DFT results

Formula	Symmetry	Case	Theory	Result
rhombohedral intermetallic Sc4Fe2PdHg	R-3m	double counting: fixed, kelvin: 600	PBEsol+DMFT at 600 K with a fixed double counting	magnetic ions' share of the states at the poorer edge of the gap by DMFT, taken as 0 if there is no gap or a wide band sets it 0.0 %
rhombohedral Cs4P2O7	R3m	-	DFT-r2SCAN	formation energy -2.35 eV per atom